{"formula": "clean (100) facet of the cubic polymorph of TaN (distorted structure)", "case": "surface Ta atom (bonded to 5 N, and to F of the adsorbate; 0.5 Å below the adsorbate-free surface's top heavy atom) beside reacted CH3F (split into CH3 (on Ta) and F (on Ta)), coverage 0.65 per nm²", "xc": "r²SCAN ΔSCF on r²SCAN+rVV10 geometries", "remark": "its lab check passed, but had no case like this; the thin slab distorts; the surface is metastable, as it has a lower form; the slab is probably too thin, so it may be 0.4 eV off; its calibration, in a metal, may not carry over; other products may be lower", "core-level Ta 4f7/2 binding energy (from the Fermi level, calibrated to one measured line) [eV]": 24.45}
{"formula": "monoclinic ZrO2", "sg": "P21/c", "case": "Ca on Zr's site next to a vacancy of O, charge -1, spin 1/2, on the O site with 3 Zr at a mean 2.09 Å, about C1 symmetry, nucleus: O with 2 Zr at 1.99 to 2.03 Å and 1 Ca at 2.29 Å, 3.68 Å from the atom with the most spin", "xc": "PBEsol on HSE06 geometries", "isotropic ¹⁷O hyperfine coupling a [MHz]": -6.08, "axial ¹⁷O hyperfine coupling b (A∥ = a + 2b) [MHz]": -1.34, "quadrupole coupling eQVzz/h of ¹⁷O [MHz]": 1.20, "net spin on the atom (in its Voronoi cell) [electrons]": 0.022}
{"formula": "quartz-type GeO₂", "case": "bromine hopping between interstitial positions, path: the lowest for long-range travel along one line, charge -1", "xc": "PBEsol", "remark": "not checked against measurements", "migration barrier [eV]": 0.23}
{"formula": "aqueous Si–N bond cleavage in Si(NH₂)(OH)₂-NHSiH₃ (Si3N4 cluster model) by H2O with the assistance of NH₃", "case": "3 further explicit waters, etchant at 1 mol/L, associative path", "xc": "ωB97M-V/SMD//B3LYP-D4", "remark": "this method missed its lab check", "Gibbs energy of the reactant complex relative to the separated reactants (25 °C) [kJ/mol]": 27.5, "Gibbs energy of the first transition state relative to the separated reactants (Si-O forms and H transfer, 25 °C) [kJ/mol]": 49.5, "Gibbs energy of the first intermediate relative to the separated reactants (adduct, 25 °C) [kJ/mol]": 26.2, "Gibbs energy of the second intermediate relative to the separated reactants (adduct, 25 °C) [kJ/mol]": -1.3, "Gibbs energy of the third transition state relative to the separated reactants (H transfer, 25 °C) [kJ/mol]": 42.5, "Gibbs energy of the third intermediate relative to the separated reactants (adduct, 25 °C) [kJ/mol]": 34.8}
{"formula": "sapphire (Al₂O₃)", "case": "yttrium-oxygen pair (Y_Al–Oᵢ), charge -1, spin 1/2, about C1 symmetry, nucleus: Al with 7 O at 1.85 to 2.13 Å, 2.0 Å from the atom with the most spin", "xc": "r²SCAN on HSE06 geometries", "remark": "this charge is never the stable one; the isotropic part lacks core polarization", "isotropic ²⁷Al hyperfine coupling a [MHz]": -23.9, "axial ²⁷Al hyperfine coupling b (A∥ = a + 2b) [MHz]": -0.85}
{"formula": "clean Rh(111)", "case": "ordered monolayer of the thiol C12H23F3S (R-SH → RS* + ½ H2, R = 12,12,12-trifluorododecyl), 3.22 molecules per nm², 1 per cell", "xc": "rev-vdW-DF2", "number of gauche bonds in the tails [per cell]": 0, "mean number of bonds to the surface [per molecule]": 3, "mean bond length from the molecule's S to the surface's Rh [Å]": 2.53}
{"formula": "interstitial H in amorphous In-Hf-O with an In/Hf atomic ratio of 5/1", "case": "charge +1, as a hydroxyl whose O is bonded to In at 2.14 Å, In at 2.22 Å, In at 2.32 Å, with the next O 2.33 Å from H", "xc": "r2SCAN", "remark": "a learned potential made the glass; this method's wavenumbers just missed their lab check", "harmonic O-H stretch wavenumber [cm-1]": 3695, "O-H bond length [Å]": 0.967, "Bader charge of H [e]": 0.58}
{"formula": "initially bare monoclinic HfO2(-111), after adding 10.7 HF per nm²", "case": "one impact of a neutral 25 eV Ar atom, incident along the normal, aimed at a point 0.1 Å from the highest Hf atom, on a line that passes 1.08 Å from F 1.5 Å above the top and 1.79 Å from F 0.9 Å above the top, slab at 0 K, depths below the host's highest atom, negative above it", "xc": "r²SCAN molecular dynamics", "remark": "one trajectory, not a mean", "depth of the projectile (at 1.2 fs) [Å]": -4.59, "depth of the projectile (at 7.1 fs) [Å]": -3.94, "depth of the projectile (at 13 fs) [Å]": -3.29, "depth of the projectile (at 19.1 fs) [Å]": -2.68, "depth of the projectile (at 27.3 fs) [Å]": -2.03, "depth of the projectile (at 34.1 fs) [Å]": -1.71}
{"formula": "TaCp adsorbed on Si-terminated TaSi2(10-12) precovered with 11.8 Si per nm²", "case": "1.53 nm² cell", "xc": "rev-vdW-DF2", "remark": "this method missed its lab check on clean surfaces", "formation energy (against Ta(s), CH4(g) and H2(g)) [eV]": 3.11, "change in adsorption energy from the clean surface (positive if weaker) [eV]": -0.48}
{"formula": "Si₂N₂O", "case": "struck Si lattice atom, sinoite structure, axes c < b < a, bonded to 3 N and 1 O, 200-atom cell at 0 K, kicked along [-0.25 0.69 1], 46° from pointing at a bonded neighbour, on a line that passes 0.5 Å from the O atom 3.3 Å ahead", "xc": "r²SCAN molecular dynamics", "remark": "this method missed its lab check in oxides", "threshold displacement energy (for any lasting damage) [eV]": 44.8, "threshold displacement energy (for a Frenkel pair, not necessarily of the struck atom) [eV]": 44.8}
{"formula": "Hf/N-terminated HfN(100) with adsorbed Hf(NH₂)Br₂", "xc": "rev-vdW-DF2", "N-H bond length within the adsorbate [Å]": 1.03}
{"formula": "α-cristobalite SiO₂ (101) with silanol number αOH = 4.9 nm⁻² (single silanols)", "case": "C atom (in C6H18N3O3Zr; bonded to 2 H, N and O) of the adsorbed product of the step O-Zr(NMe2)3* + O3 → O-Zr(NMe2)2(NMeCH2-OOOH)* (earlier: Zr(NMe2)4 binds at O-H and loses NMe2 as HNMe2), coverage 0.61 per nm²", "xc": "PBEsol ΔSCF on r²SCAN+rVV10 geometries", "remark": "its lab check passed, but had no case like this; the product may have lower forms", "core-level C 1s binding energy (from the vacuum level of the adsorbate-free surface, calibrated to one measured line) [eV]": 292.52}